formula & symmetry & functional & cell volume per atom [Å^3/atom] \\
\hline
AlTi6N4 & P63/mmc & DFT (r2SCAN) & 11.5 \\